First-principles data

- Ca2Cu4ZnGe3 (P-4m2), point defect Zn_{Ca}[0], periodic cell with 30 atoms: r2SCAN meta-GGA density of states within about 0.4 eV of the Fermi level 0.361 states/eV per atom
- Si7C (Pm), P substituting for Si (site 5 of 7), 7.14% P: HISS density of states within about 0.4 eV of the Fermi level 0.169 states/eV per atom
- Ti5Mo3Al4N4 (P3m1), point defect Ga_{Al} (site 3 of 4), 8.33% Ga doping: TASK density of states within about 0.4 eV of the Fermi level 0.479 states/eV per atom
- Ti2ZnN MAX phase, point defect Li_{Zn}, substituted fraction x = 1/8: GGA-PBEsol density of states within about 0.4 eV of the Fermi level 0.591 states/eV per atom
- HfIr2Zn (Fm-3m), point defect V_{Hf}[0], periodic cell with 32 atoms: mBEEF (remark: doubtful) density of states within about 0.4 eV of the Fermi level 0.318 states/eV per atom
- TaNiTe2 (Pmna): vdW-DF-C09 density of states within about 0.4 eV of the Fermi level 0.468 states/eV per atom
- V4Cr3Ru (Pmmm): HSE06 hybrid DFT density of states within about 0.4 eV of the Fermi level 0.489 states/eV per atom, shear modulus (Hill average) 80.11 GPa, Young's modulus (Hill average) 218.2 GPa, Poisson's ratio (Hill average) 0.362, longitudinal speed of sound in a polycrystal 6.878 km/s, transverse speed of sound in a polycrystal 3.200 km/s
- Co5Cu2Al7 (P4/mmm): BEEF-vdW density of states within about 0.4 eV of the Fermi level 0.418 states/eV per atom
- corundum-type titanium(III) oxide (R-3c), point defect Ir_{Ti}, substituted fraction x = 1/16: r2SCAN meta-GGA density of states within about 0.4 eV of the Fermi level 0.545 states/eV per atom
- NbRh3 (Pm-3m): r²SCAN+rVV10 density of states within about 0.4 eV of the Fermi level 0.586 states/eV per atom
- Ag11CuSn3Sb (Pmm2): GGA-PBEsol density of states within about 0.4 eV of the Fermi level 0.261 states/eV per atom
- V8W5 (R-3m), neutral W vacancy (6-fold site), 52-atom cell: optB88-vdW density of states within about 0.4 eV of the Fermi level 1.020 states/eV per atom
- Ti2NbRh2Cu2Al (Pmm2): r2SCAN meta-GGA density of states within about 0.4 eV of the Fermi level 0.744 states/eV per atom, energy of mixing from Ti3Rh2Cu2Al and Nb3Rh2Cu2Al in the Pmm2 structure 2.992 meV/atom
- CoAl2 (P4/mmm), point defect Cd_{Al}, substituted fraction x = 1/16: DFT-LDA density of states within about 0.4 eV of the Fermi level 0.455 states/eV per atom
- B2 NiMn, point defect As_{Mn}, substituted fraction x = 1/16: r2SCAN meta-GGA density of states within about 0.4 eV of the Fermi level 0.539 states/eV per atom, spin polarisation near the Fermi level -43.96 %, net spin moment of the cell 72.08 μB, largest spin moment on one atom 3.884 μB
- YScPd (P31m): DFT-LDA density of states within about 0.4 eV of the Fermi level 1.097 states/eV per atom